Calculated properties

When NaGd2CuS4 in Cmcm is calculated with r2SCAN meta-GGA, the site magnetic moment (max.) is 6.96 μ_B, the spontaneous magnetization is 0.00 T and the min(E_non-FM) − EFM is -3 meV per magnetic atom.
We ran r2SCAN meta-GGA on FeCoSi in No. 62 and found that its site magnetic moment (max.) is 2.60 μ_B, its spontaneous magnetization is 1.20 T, its magnitude of the spin polarisation P at the Fermi energy is 46 % and its min(E_non-FM) − EFM is 41 meV per magnetic atom.
When GaCr4Se8 in No. 216 is calculated with r2SCAN meta-GGA, the site magnetic moment (max.) is 2.85 μ_B, the spontaneous magnetization is 0.45 T, the magnitude of the spin polarisation P at the Fermi energy is 100 % and the min(E_non-FM) − EFM is 15 meV per magnetic atom.
When CaLa2Mn6Rh7O24 in R-3 is calculated with HSE06 hybrid DFT (remark: the magnetic order is undecided), the site magnetic moment (max.) is 3.30 μ_B, the spontaneous magnetization is 0.03 T and the min(E_non-FM) − EFM is -8 meV per magnetic atom.